DFT results

crystal	symmetry	system	functional	remark	result
CdSeTeZn	I2₁2₁2₁	bismuth at the selenium position (site 2 of 2), 1 of 8 replaced	SCAN0	doubtful	total spin moment per cell 0.000 μ_B; max. atomic spin moment ms 0.000 μ_B
IrYZn	Cmcm	platinum at the iridium position, 1 of 12 replaced	MACE-MPA-0 (machine-learned potential)	-	energy of substitution -0.97 eV
SbSeCl	R-3m	Ge substituting for Sb, 1 in 8	r2SCAN+rVV10	doubtful: it includes the strain energy of another functional's geometry	energy of substitution 0.53 eV
AlO₄Pt	I4₁md	sulfur at the oxygen position (next to 2 Al and 1 Pt), 1 of 16 replaced	AM05	-	electronic density of states near the Fermi level (within about 0.4 eV) 0.431 states/eV per atom
Au₄Ba₃Sr	Im3̄m	-	GGA-PBEsol	-	electronic density of states near the Fermi level (within about 0.4 eV) 0.707 states/eV per atom
MnFeAl2	Cmcm	(110) surface, 12.2 Å film	HSE	-	computed bandgap energy 0.00 eV
Cd₃S₃SeZn	Amm2	neutral sulfur-on-selenium antisite defect, 32-atom supercell, referenced to the pure elements	HSE	-	energy of formation -0.20 eV
(110)-oriented F₆FeY surface	Fm3̄m	8.7 Å thick film	HISS	-	total magnetic moment per atom 0.62 μB per atom